First-principles data

[HSE06 hybrid DFT] elpasolite Cs2NaMoCl6: net magnetization = 0.0 μB per atom
[HSE06+D3] NaSnI3 (Cmc21): net magnetization = 0.0 μB per atom
[r2SCAN meta-GGA] sodium perchlorate (NaClO4) (Pnma): net magnetization = 0.0 μB per atom
[r2SCANh] Tl4PbTe3 (I4/mcm): net magnetization = 0.0 μB per atom
[r2SCAN meta-GGA] Sc6Ir7Ga16 (Fm-3m): net magnetization = 0.0 μB per atom
[r2SCAN meta-GGA] Sc2Zr3N4 (P-3m1) (remark: the magnetic order is undecided): net magnetization = 0.0 μB per atom
[r2SCAN meta-GGA] HfCo3B2 (P6/mmm): net magnetization = 0.0 μB per atom
[HSE06+D3] RbLiTe (P4/nmm): net magnetization = 0.0 μB per atom
[r2SCAN meta-GGA] Li3MnO3 (P42/mnm): net magnetization = 0.0 μB per atom
[HSE06+D3] aluminum sulfide (Al2S3) (R-3m): net magnetization = 0.0 μB per atom
[DFT (PBEsol)] ScAu2Al (Fm-3m): net magnetization = 0.0 μB per atom
[r2SCAN+rVV10] Hg2Tl7 (P-3m1): net magnetization = 0.0 μB per atom
[HSE06+D3] YInS3 (Cmc21): net magnetization = 0.0 μB per atom
[PBE0] n = 2 Ruddlesden–Popper Sr3Ti2O7: net magnetization = 0.0 μB per atom
[r2SCAN meta-GGA] W2AlSi3 (C2): net magnetization = 0.0 μB per atom
[r2SCAN meta-GGA] Ba3Au4Ge4 (Immm): net magnetization = 0.0 μB per atom
[r2SCAN meta-GGA] Tb2Rh6Si (Fm-3m) (remark: 4f moments left out): net magnetization = 0.0 μB per atom
[r2SCAN meta-GGA] K2SrCdSb2 (Pmc21): net magnetization = 0.0 μB per atom
[r2SCAN meta-GGA] SmIrSb (Pnma) (remark: 4f moments left out): net magnetization = 0.0 μB per atom
[HSE06 hybrid DFT] HfTi3O8 (P2/c): net magnetization = 0.0 μB per atom
[HSE06 hybrid DFT] Ba3Al2N4 (Pnna): net magnetization = 0.0 μB per atom
[r2SCAN+rVV10] LuPdGa (Pnma): net magnetization = 0.0 μB per atom
[r2SCAN+U] Ni11NbO8(BO3)4 (Pm) (remark: the magnetic order is undecided): net magnetization = 0.3 μB per atom
[r2SCAN+rVV10] Mg2Ga2Se2S3 (P-3m1): net magnetization = 0.0 μB per atom
[r2SCAN meta-GGA] CdAlSbS (Pmn21): net magnetization = 0.0 μB per atom
[r2SCAN meta-GGA] marcasite-type RuP2 (Pnnm): net magnetization = 0.0 μB per atom
[r2SCAN meta-GGA] Sc2N (R-3m): net magnetization = 0.0 μB per atom
[r2SCAN0] AgIrF7 (Pnma): net magnetization = 0.0 μB per atom
[r2SCAN+rVV10] hydrazoic acid (N3H) (Cc): net magnetization = 0.0 μB per atom
[r2SCAN meta-GGA] NbO(AsO4) (Pnma): net magnetization = 0.0 μB per atom
[r2SCAN meta-GGA] Mg3TaIr4 (Im-3m): net magnetization = 0.0 μB per atom
[r2SCANh] potassium ditungstate (K2W2O7) (P21/c): net magnetization = 0.0 μB per atom